[DFT-PBEsol] HfTi3AuZn (Cm, monoclinic): average distance from Hf to its 12 nearest neighbors = 2.944 Å, average distance from Ti to its 12 nearest neighbors = 2.901 Å